Formula & Symmetry & Theory & Remark & Highest-frequency Γ mode without LO–TO splitting [cm^-1] \\
\hline
Na$_{3}$MgYSe$_{4}$ & P$\bar{4}$3m, cubic & PET-OMat-S (machine-learned potential) & without LO-TO splitting & 269 \\